Q: What does r²SCAN give for N replacing S (NS) (site 3 of 3) in S4 Sc8 Se3 (C2/m, #12) (on 1 of 8 sublattice sites)?
A: The a is 10.54 angstrom, the lattice parameter b is 10.49 angstrom, the lattice constant c is 7.416 angstrom, the mean dopant–neighbour distance over the 6 closest atoms is 2.319 angstrom and the relative variation of the volume per atom is -2.014 %.

Task: estimate the PBEsol result for Lu replacing Ba (LuBa) in rhombohedral BaBiO₃ (on 1 of 6 sublattice sites).
Answer: a 6.103 angstrom, lattice constant c 15.18 angstrom, mean dopant–neighbour distance over the 3 closest atoms 2.188 angstrom and relative variation of the volume per atom -0.303 %

Q: What does r²SCAN give for Te replacing As (TeAs) (site 1 of 2) in As2 Ga1 In6 P5 (Cm, #8) (on 1 of 6 sublattice sites)?
A: The a is 7.267 angstrom, the lattice parameter b is 4.196 angstrom, the lattice constant c is 24.22 angstrom, the mean dopant–neighbour distance over the 4 closest atoms is 2.869 angstrom and the relative variation of the volume per atom is 2.000 %.

Task: estimate the r²SCAN result for In1 Mg1 Pt1 (F4̄3m, #216).
Answer: a 6.318 angstrom, density ρ 8.803 g cm⁻³, mean nearest-neighbour (NN) spacing 2.736 angstrom and shortest nearest-neighbor distance 2.736 angstrom

Q: What does r²SCAN give for La replacing Sr (LaSr) (14-fold site) in Ba2 Ga5 In1 Sr3 (P6̄m2, #187) (on 1 of 12 sublattice sites)?
A: The a is 5.882 angstrom, the lattice constant c is 10.74 angstrom, the mean dopant–neighbour distance over the 14 closest atoms is 3.466 angstrom and the relative variation of the volume per atom is -0.791 %.

Q: What does HSE06 give for Ir substituting for Te in TeO3 (R-3c) (1 in 8)?
A: The a is 4.940 angstrom, the lattice constant c is 13.00 angstrom, the mean dopant–neighbour distance over the 6 closest atoms is 1.909 angstrom and the relative variation of the volume per atom is -0.314 %.

Task: estimate the PBEsol result for an isolated sheet of Mn1 Te6 Ti2.
Answer: a 3.664 angstrom, lattice parameter b 18.70 angstrom and out-of-plane distance between the outermost atoms 3.530 angstrom

Task: estimate the r²SCAN result for Al replacing Si (AlSi) (site 12 of 14) in Ge1 Si7 (R3m, #160) (on 1 of 42 sublattice sites).
Answer: a 3.876 angstrom, lattice constant c 75.82 angstrom, mean dopant–neighbour distance over the 4 closest atoms 2.438 angstrom and relative variation of the volume per atom 0.528 %

Task: estimate the r²SCAN result for Ta4WRu3 (I4/mmm).
Answer: a 4.495 angstrom and lattice constant c 12.64 angstrom

Q: What does r²SCAN give for Al1 Ti2 Zn1 (P4/mmm, #123)?
A: The a is 2.813 angstrom and the lattice constant c is 7.880 angstrom.

Task: estimate the r²SCAN result for Al3 Ca4 Si1 (Pmm2, #25).
Answer: a 4.199 angstrom, lattice parameter b 4.546 angstrom and lattice constant c 11.42 angstrom

Q: What does r²SCAN give for Sn replacing Ga (SnGa) (next to 3 As and 1 P) in As7 Ga8 P1 (I4̄2m, #121) (on 1 of 16 sublattice sites)?
A: The a is 5.696 angstrom, the lattice constant c is 22.69 angstrom, the mean dopant–neighbour distance over the 4 closest atoms is 2.614 angstrom and the relative variation of the volume per atom is 2.643 %.

Q: What does r²SCAN give for Ca1 Pb3 (Pm3̄m, #221)?
A: The a is 4.923 angstrom.
Measurements on Ca1 Pb3 (Pm-3m) find a = 4.9 Å (cP4).

Q: What does r²SCAN give for Al substituting for Zn (next to 3 S and 1 Te) in Zn3S2Te (R3m) (1 in 12)?
A: The a is 4.023 angstrom, the lattice constant c is 29.29 angstrom, the mean dopant–neighbour distance over the 4 closest atoms is 2.431 angstrom and the relative variation of the volume per atom is 1.603 %.

Task: estimate the r²SCAN result for Ca replacing Sc (CaSc) (9-fold site) in N2 Sc4 Te3 (Pnma, #62) (on 1 of 16 sublattice sites).
Answer: a 6.918 angstrom, lattice parameter b 11.20 angstrom, lattice constant c 10.70 angstrom, mean dopant–neighbour distance over the 2 closest atoms 2.299 angstrom and relative variation of the volume per atom 1.558 %

Q: What does r²SCAN give for As1 P1 Sc2 (P4/mmm, #123)?
A: The a is 3.818 angstrom and the lattice constant c is 5.397 angstrom.